Crystal  Symmetry  Case  Method  Remark  Result
HfZrTi2N4  P4mm  (110) surface, 11.0 Å film  DFT (r2SCAN)  -  surface energy σ 1.42 J/m2
RuAl2  I4/mmm  Pd substituting for Al, 1 in 18  DFT (PBEsol)  doubtful  substitution energy E_sub 0.64 eV
D022 VPt₃  I4/mmm  substitutional arsenic on the platinum site (As_Pt) (site 2 of 2), 1/24 substitution  r2SCAN+D3(BJ)  doubtful: it includes the strain energy of another functional's geometry  substitution energy E_sub 0.73 eV
plutonium (Pu)  Fddd  (010) surface plane, 9.7 Å thick film  PET-OMat-S (machine-learned potential)  -  surface energy σ 1.59 J/m2
BaZn2Si2O7  Cmcm  Sb substituting for Si, 1 in 4  mBJ  -  total spin magnetic moment of the cell 1 μ_B; maximum local spin moment 0.215 μ_B
Te3 Ti2  C2/m  (100) surface plane, 18.0 Å thick film  LDA (VWN)  -  N(E) within ~0.2 eV of EF 0.892 states/eV per atom
Pt1 S1 Se1  -  substitutional tellurium on the selenium site (Te_Se) (site 3 of 4) in a sheet, 1/12 substitution  HISS  -  calculated largest energy gap near the Fermi level 2.319 eV; calculated HOMO-LUMO energy gap ΔEHL 2.319 eV
Ag4 Ba1 Pd2  I4/mmm  (100) surface plane, 7.0 Å thick film  hybrid DFT (HSE06)  -  vacuum work function 3.59 eV
rock-salt zirconium carbide  -  substitutional germanium on the carbon site (Ge_C), 1/16 substitution  DFT (PBEsol)  -  substitution energy E_sub 2.43 eV
S1 Se2 Y2  Immm  (010) surface plane, 11.2 Å thick film  DFT (PBEsol)  -  CBM depth below vacuum 4.26 eV
Co1 Ni1 Si2  P2₁  (001) surface plane, 8.8 Å thick film  vdW-DF2  -  vacuum work function 4.73 eV
Sb3Se4  R-3m  sheet, 1 layer  HSE06+D3(BJ)  -  calculated VBM–CBM gap 0.00 eV
In1 Sb1 Te2  -  substitutional arsenic on the tellurium site (As_Te) (5-fold site) in a sheet, 1/16 substitution  DFT (PBEsol)  -  N(E) within ~0.4 eV of EF 0.331 states/eV per atom
Ca1 La1 N4  C2  neutral nitrogen vacancy (V_N) (site 1 of 2), pure-element reservoirs, 24-atom supercell  DFT (r2SCAN)  -  ΔEf 0.10 eV
In6PSb5  C2  -  DFT (PBEsol)  without LO-TO splitting  highest phonon wavenumber at q = 0 (without LO–TO splitting) 290 cm-1
Al1 As2 Ga4 N3  P1  -  PET-OMat-S+D3(BJ) (machine-learned potential)  -  K0 114 GPa
Ag2 Ca1 Sr1  Pmma  -  HISS  -  N(E) within ~0.4 eV of EF 0.462 states/eV per atom
MgRuO4  -  (001) film, about 10 Å thick (on the ordered crystal's own axes)  DFT (r2SCAN)  doubtful: the cells may be in different spin or electronic states, so their differences needn't come from the stated change  N(E) within ~0.2 eV of EF 0.591 states/eV per atom
AuCoS2  P2/c  Ag substituting for Au, 1 in 8  WC  -  calculated HOMO-LUMO energy gap ΔEHL 0.000 eV
Al1 B1 In1 Sb3  Imm2  neutral antisite antimony on the aluminum sublattice (Sb_Al), pure-element reservoirs, 30-atom supercell  DFT (PBEsol)  -  ΔEf 1.70 eV
F6 Li2 Nb1  P3̄1m  (101̄0) surface plane, 4.3 Å thick film  hybrid DFT (HSE06)  doubtful: a missing or small moment may come from starting with too little spin, or none  vacuum work function 3.03 eV
Sr3Bi2O  Cmcm  (110) surface, 11.3 Å film  DFT (PBEsol)  doubtful  N(E) within ~0.2 eV of EF 0.174 states/eV per atom
Au1 Ca1 In1  Pnma  -  DFT (LDA)  -  N(E) within ~0.4 eV of EF 0.469 states/eV per atom
Co5 Cu2 Ni1  Pmm2  neutral antisite cobalt on the copper sublattice (Co_Cu) (next to 10 Co and 2 Cu), supercell of 32 atoms  HISS  doubtful: the cells may be in different spin or electronic states, so their differences needn't come from the stated change  N(E) within ~0.4 eV of EF 0.236 states/eV per atom; degree of spin polarisation around EF -7.60 %; total spin magnetic moment of the cell 44.2 μ_B; maximum local spin moment 2.218 μ_B
Co1 Rh2 Se6  C2/m  (110) surface plane, 3.6 Å thick film  hybrid DFT (HSE06)  -  net magnetization 0.16 Bohr magnetons per atom
As1 Cu5 Sn1  P4/mmm  neutral copper vacancy (V_Cu) (11-fold site), pure-element reservoirs, 28-atom supercell  TM  doubtful: it includes the strain energy of another functional's geometry  ΔEf 0.33 eV
Cu4 Zn3  R3̄  substitutional gallium on the zinc site (Ga_Zn), 1/12 substitution  DFT (r2SCAN)  -  lattice parameter along the a axis 10.90 Å; c-axis length 5.028 Å; avg. dopant–NN distance (8 neighbors) 2.519 Å; relative change in volume per atom 0.318 %
Au1 Hf1 N1  -  film with its surfaces parallel to the (010) planes, around 10 Å in thickness, indices relative to the ordered structure's axes, outermost Au exchanged for Hg  hybrid DFT (HSE06)  doubtful  vacuum work function 3.82 eV
Al3 Mo1 Sc4  I4/mmm  substitutional titanium on the scandium site (Ti_Sc), x_Ti = 12.5%  DFT (r2SCAN)  -  lattice parameter along the a axis 4.722 Å; c-axis length 13.39 Å; avg. dopant–NN distance (14 neighbors) 3.030 Å; relative change in volume per atom -2.224 %
Ni1 Pt1  P3m1  (112̄0) surface plane, 4.0 Å thick film  DFT (PBEsol)  -  net magnetization 0.68 Bohr magnetons per atom
In6Ga4As5P3Sb2  Cm  -  SevenNet-l3i5+D3(BJ) (machine-learned potential)  -  speed of sound (longitudinal, polycrystalline) 4.039 km s⁻¹; aggregate shear-wave velocity VS 2.071 km s⁻¹; ΘD (elastic) 231.8 K
Cu5GaAl2  I4/mmm  -  DFT (r2SCAN)  -  enthalpy of formation -0.17 eV/atom